## Ag3 Cl6 Cu1 Na2 (space group C2, No. 5)
DFT-PBEsol results
minimum optical phonon frequency ω_min at the Γ point (imaginary modes negative): 22.92 cm⁻¹

## Be2 Se1 Te1 (space group I-42d, No. 122), under biaxial strain of +0.75% in the (100) plane
vdW-DF-cx results
cell volume per atom: 20 Å^3/atom

## Ba1 Bi1 O6 Pd1 (space group P312, No. 149)
r2SCAN+rVV10 results
D(E) averaged from about 0.2 eV below to about 0.2 eV above EF: 0.962 states/eV per atom

## Ag2 Cu1 (space group P4/nmm, No. 129)
OFR2 results
E_form: 0.0 eV atom⁻¹

## WGe2 (tungsten digermanide) (space group I4/mmm, No. 139), +1.5% uniaxial deformation along [100]
PET-OMAD-S (machine-learned potential) results
cell volume per atom: 15 Å^3/atom

## Cd3Zn3S2Se4 (space group P3m1)
DFT-r2SCAN results
calculated bandgap energy: 1.2 eV

## Mo1 O8 Ti1 Y2 (space group I-4, No. 82)
DFT-r2SCAN results
remark: doubtful
directionally averaged hole effective mass (harmonic mean): 2.645 m₀

## Ba1 F1 La1 S2 (space group P4/nmm, No. 129), under biaxial strain of -0.5% in the (100) plane
DFT-HSE06 results
calculated minimum direct energy gap: 1.290 eV
strain energy: 0.408 meV/atom
average of the two in-plane principal stresses (tension taken as positive): -0.503 GPa

## As2 Ge2 Hf1 Zr1 (space group P4mm, No. 99)
DFT-PBEsol results
remark: without LO-TO splitting
highest optical phonon frequency at Γ: 234 cm⁻¹

## Cu1 Hf3 Mg2 (space group P4/mmm, No. 123)
DFT (LDA) results
remark: doubtful: it includes the strain energy of another functional's geometry
E_form: 0.1 eV atom⁻¹

## Ga1 N6 Sc2 Y3 (space group C2/m, No. 12)
DFT-HSE06 results
calculated bandgap energy: 1.5 eV

## Ag1 Sc2 Si2 (space group P4/mbm, No. 127)
DFT (LDA) results
cell volume per atom: 17 Å^3/atom

## NICl (space group P-1)
PET-OMat-S+D3(BJ) (machine-learned potential) results
cell volume per atom: 32 Å^3/atom

## Ir2 W1 (space group Cmcm, No. 63), at the lattice parameters of WNi2
HISS results
calculated bandgap energy: 0.0 eV

## 4H-germanium, uniaxial [11-20] strain of -2.4%, laterally clamped
DFT-PBEsol results
remark: without LO-TO splitting
highest optical phonon frequency at Γ: 296 cm⁻¹
observed: unstrained Ge (diamond, Fd-3m): highest zone-centre phonon = 300.7 cm⁻¹ (single crystal, 298 K, Raman scattering)

## N3 Ta1 Zr2 (space group Immm, No. 71)
DFT (LDA) results
remark: doubtful: it includes the strain energy of another functional's geometry
E_form: -2.1 eV atom⁻¹